Simulation summary

| Compound | Symmetry | System | Theory | Result |
|---|---|---|---|---|
| Ir | Fm-3m, #225 | atomic C_ads on the (111) face, stepped (332) slab, no reconstruction, step type: B (close-packed, triangular microfacet), terrace width: 12.5 Å, coverage: 1 C per 8.1 Å of step, site: step, bonded neighbors: 2 edge Ir | DFT (PBEsol) | height above the unrelaxed step edge 1.02 Å; offset from the unrelaxed step edge towards the lower terrace 0.40 Å; shortest C-Ir distance 1.86 Å |
| Co | Fm-3m, #225 | In impurity on the (111) surface, In substituting for a surface-layer Co atom at the foot of the close-packed B-type step (triangular microfacet) on unreconstructed vicinal (332), terrace width 11.3 Å, one In per 7.3 Å of step | DFT (PBEsol) | height above the unrelaxed step edge -1.71 Å; offset from the unrelaxed step edge towards the lower terrace 0.87 Å; shortest In-Co distance 2.51 Å |
| Al | Fm-3m, #225 | atomic H_ads on the (111) face, vicinal (332) face without reconstruction, 13.1 Å terraces separated by close-packed B ledges (triangular microfacets), one hydrogen atom per 8.5 Å of ledge, H occupying an hcp hollow at the ledge and bonding to 1 ledge and 2 terrace Al | DFT (PBEsol) | height above the unrelaxed step edge 1.07 Å; offset from the unrelaxed step edge towards the lower terrace -1.74 Å; shortest H-Al distance 1.93 Å |